Computed values

r²SCAN gives an O atom (bonded to 2 In and 2 Ga at 1.93 to 2.32 Å) (the lower in coupling of 2 such) in amorphous oxide of In and Ga in the atomic ratio 1:2 (quenched structure 4, no defects) (remark: such values missed their lab check; a learned potential made the glass) a ¹⁷O NMR quadrupolar coupling parameter C_Q of 1.99 MHz and an asymmetry parameter η of the electric field gradient tensor of 0.63. HSE06 on r2SCAN geometries gives an O atom (bonded to 1 In and 3 Zn at 2.00 to 2.08 Å) in amorphous oxide of In and Zn in the atomic ratio 1:3 (quenched structure 7, no defects) (remark: such values missed their lab check; a learned potential made the glass; the sign means little, as η is near 1) a ¹⁷O NMR quadrupolar coupling parameter C_Q of -1.94 MHz. HSE06 on r2SCAN geometries predicts that an O atom (bonded to 4 In at 2.15 to 2.29 Å) in amorphous In-Ga-Zn oxide (In:Ga:Zn = 10:1:1) (defect-free, quenched sample 5) (remark: such values missed their lab check; a learned potential made the glass) has a ¹⁷O NMR quadrupolar coupling parameter C_Q of -2.77 MHz. r²SCAN gives an O atom (bonded to 3 In and 1 Zn; 3.04 Å from the defect) at interstitial H (charge -1; as H on metal; nearest metals In at 1.8 Å, Ga at 2.5 Å, Zn at 2.7 Å, In at 3.0 Å and Ga at 3.1 Å) in amorphous oxide with a metal composition of In:Ga:Zn = 3:2:1 (remark: such values missed their lab check; a learned potential made the glass; usually not the lowest form at this charge) a ¹⁷O NMR quadrupolar coupling parameter C_Q of 3.69 MHz and an asymmetry parameter η of the electric field gradient tensor of 0.65. HSE06 on r2SCAN geometries predicts that an O atom (bonded to 1 Ga and 2 Zn; 3.63 Å from the defect) at an O vacancy holding one H (charge +1; as H on metal; the missing O was bonded to 2 Ga and 2 Zn; nearest metals Ga at 1.7 Å, Ga at 2.2 Å, Zn at 2.5 Å, Zn at 2.5 Å and Zn at 2.9 Å) in amorphous oxide of Ga and Zn in the atomic ratio 2:1 (remark: such values missed their lab check; a learned potential made the glass) has a ¹⁷O NMR quadrupolar coupling parameter C_Q of 5.46 MHz. r²SCAN gives an O atom (bonded to 1 In, 1 Ga and 1 Zn; 3.55 Å from the defect) at interstitial H (charge -1; as a hydroxyl; nearest metals In at 2.6 Å, In at 2.7 Å, In at 2.7 Å, In at 2.7 Å and In at 2.7 Å) in amorphous In-Ga-Zn oxide (In:Ga:Zn = 4:1:1) (remark: such values missed their lab check; a learned potential made the glass; the structure isn't a minimum in HSE06; it may ionize in a larger cell; metals trap two of the electrons, and in HSE06 such forms are almost never as stable as charge +1) a ¹⁷O NMR quadrupolar coupling parameter C_Q of 4.15 MHz and an asymmetry parameter η of the electric field gradient tensor of 0.10. r²SCAN gives an O atom (bonded to 4 In and 1 Zn; 3.47 Å from the defect) at an O vacancy with one H 3.7 Å away (charge -1; as H on metal; the missing O was bonded to 3 In; the metals nearest to the vacant site are In at 1.9 Å, In at 2.0 Å, In at 2.4 Å, In at 2.7 Å and Zn at 4.0 Å) in amorphous oxide of In and Zn in the atomic ratio 5:1 (remark: such values missed their lab check; a learned potential made the glass; the structure isn't a minimum in HSE06; it may ionize in a larger cell; metals trap two of the electrons, and in HSE06 such forms are almost never as stable as charge +1; the sign means little, as η is near 1) a ¹⁷O NMR quadrupolar coupling parameter C_Q of 1.42 MHz and an asymmetry parameter η of the electric field gradient tensor of 0.92. LAK on r2SCAN geometries predicts that an O atom (bonded to 3 Ga; 2.90 Å from the defect) at an O vacancy with one H 2.9 Å away (charge -1; as H on metal; the missing O was bonded to 3 Ga; the metals nearest to the vacant site are Ga at 1.3 Å, Ga at 1.6 Å, Ga at 2.6 Å, Ga at 3.5 Å and Ga at 3.5 Å) in amorphous Ga2O3 (remark: such values missed their lab check; a learned potential made the glass; metals trap two of the electrons) has a ¹⁷O NMR quadrupolar coupling parameter C_Q of 4.65 MHz. LAK on r2SCAN geometries gives an O atom (bonded to 1 In, 1 Ga and 1 Zn; 2.74 Å from the defect) at an O vacancy holding two H (charge 0; as two H on metals; the missing O was bonded to 2 Ga and 1 Zn; nearest metals Zn at 1.7 Å, Ga at 1.9 Å, Ga at 2.1 Å, Ga at 3.1 Å and Zn at 3.3 Å) in amorphous oxide with a metal composition of In:Ga:Zn = 1:2:1 (remark: such values missed their lab check; a learned potential made the glass) a ¹⁷O NMR quadrupolar coupling parameter C_Q of 4.58 MHz. r²SCAN gives an O atom (bonded to 2 Ga and 1 Zn; 3.25 Å from the defect) at an O vacancy (charge +2; the missing O was bonded to 3 Ga; nearest metals Ga at 2.2 Å, Ga at 2.3 Å, Ga at 2.4 Å, Ga at 2.9 Å and Ga at 3.3 Å) in amorphous oxide of Ga and Zn in the atomic ratio 5:1 (remark: such values missed their lab check; a learned potential made the glass) a ¹⁷O NMR quadrupolar coupling parameter C_Q of 5.35 MHz and an asymmetry parameter η of the electric field gradient tensor of 0.88. HSE06 on r2SCAN geometries gives an O atom (neighbours Ga at 1.94 Å (which has 4 O), Zn at 2.00 Å (4 O), Zn at 2.02 Å (3 O), Zn at 2.04 Å (4 O); 2.5 Å from the defect) at an O vacancy (charge 0; the missing O was bonded to 2 In and 2 Zn; nearest metals Zn at 1.6 Å, In at 1.9 Å, In at 2.4 Å, Zn at 2.6 Å and Ga at 3.3 Å) in amorphous oxide with a metal composition of In:Ga:Zn = 1:1:2 (remark: such values missed their lab check; a learned potential made the glass) a ¹⁷O NMR quadrupolar coupling parameter C_Q of 2.48 MHz and an asymmetry parameter η of the electric field gradient tensor of 0.83. HSE06 on r2SCAN geometries gives an O atom (bonded to 2 In and 1 Ga; 3.83 Å from the defect) at an O vacancy holding one H (charge -1; as H on metal; the missing O was bonded to 3 In; nearest metals In at 1.7 Å, In at 1.7 Å, In at 2.2 Å, Zn at 3.1 Å and Zn at 3.3 Å) in InGaZnO₄ (amorphous, low density, 4.75 g/cm³) (remark: such values missed their lab check; a learned potential made the glass; it may ionize in a larger cell; metals trap two of the electrons, and in HSE06 such forms are almost never as stable as charge +1) a ¹⁷O NMR quadrupolar coupling parameter C_Q of -4.08 MHz.